Task: estimate the DD-PBE0 on HSE06 geometries result for Ge on Si's site next to interstitial C in diamond cubic Si (space group Fd-3m) (charge +1, spin 1/2, about Cs symmetry, nucleus: Si with 1 C at 1.85 Å, 2 Si at 2.34 Å and 1 Ge at 2.50 Å, 1.85 Å from the atom with the most spin) (remark: sensitive to the k-mesh; rough, as it's sensitive to the k-mesh; the isotropic part lacks core polarization).
Answer: ²⁹Si isotropic hyperfine coupling constant 25.1 MHz and anisotropic ²⁹Si hyperfine constant b (A∥ = a + 2b) 0.14 MHz